Calculated properties

Task: estimate the DFT-r2SCAN result for KCuF₄ (space group Cmcm).
Answer: largest atomic moment 1.07 μB, magnetisation 0.00 T and lead of parallel spins over the best other order -287.1 meV per magnetic atom

Task: estimate the r2SCAN+U result for FeV₂O₄ (space group Fddd).
Answer: largest atomic moment 3.32 μB, magnetisation 0.00 T and lead of parallel spins over the best other order -38 meV per magnetic atom
Experiment gives FeV2O4 (spinel, Fd-3m) a saturation moment per atom of 0.151 μB (4 K).

Q: What does DFT-r2SCAN give for LiNiAsO₄ (space group Imma)?
A: The largest atomic moment is 1.65 μB, the magnetisation is 0.00 T and the lead of parallel spins over the best other order is -17 meV per magnetic atom.

Q: What does DFT-r2SCAN give for Rb₃(SeO₄)₂ (space group C2/m) (remark: the magnetic order is undecided)?
A: The largest atomic moment is 0.16 μB, the magnetisation is 0.05 T and the lead of parallel spins over the best other order is 0.0 meV per magnetic atom.

Q: What does r2SCAN+U+rVV10 give for MnPoBr6 (space group R3) (remark: the magnetic order is undecided)?
A: The largest atomic moment is 4.56 μB, the magnetisation is 0.00 T and the lead of parallel spins over the best other order is 0.0 meV per magnetic atom.

Q: What does DFT-r2SCAN give for Li₇Fe₂N₃ (space group P6/mmm)?
A: The largest atomic moment is 2.39 μB, the magnetisation is 0.00 T, the size of the spin polarisation at Fermi level is 0.0 % and the lead of parallel spins over the best other order is -463 meV per magnetic atom.

Task: estimate the DFT-PBE result for Ca₂Mn₂NiSb₄ (space group P4mm).
Answer: largest atomic moment 3.57 μB, magnetisation 0.00 T, size of the spin polarisation at Fermi level 0.0 % and lead of parallel spins over the best other order -218 meV per magnetic atom

Q: What does DFT-r2SCAN give for K₅Ni₂O₆ (space group C2/m)?
A: The largest atomic moment is 1.87 μB, the magnetisation is 0.00 T and the lead of parallel spins over the best other order is -4 meV per magnetic atom.

Task: estimate the DFT-r2SCAN result for CaMnSb₂ (space group P4/nmm).
Answer: largest atomic moment 4.11 μB, magnetisation 0.00 T, size of the spin polarisation at Fermi level 0.0 % and lead of parallel spins over the best other order -313.7 meV per magnetic atom

Q: What does r2SCAN+rVV10 give for Eu₂Pd₆P₃ (space group P6̄2m) (remark: the magnetic order is undecided)?
A: The largest atomic moment is 6.65 μB, the magnetisation is 0.82 T, the size of the spin polarisation at Fermi level is 47 % and the lead of parallel spins over the best other order is 0.0 meV per magnetic atom.

Task: estimate the DFT-r2SCAN result for Tl2FeVS4 (space group P4222).
Answer: largest atomic moment 3.02 μB, magnetisation 0.00 T and lead of parallel spins over the best other order -3 meV per magnetic atom

Q: What does r2SCAN+U give for LaNiO₃ (space group R3̄c)?
A: The largest atomic moment is 1.19 μB, the magnetisation is 0.20 T, the size of the spin polarisation at Fermi level is 100 % and the lead of parallel spins over the best other order is 25 meV per magnetic atom.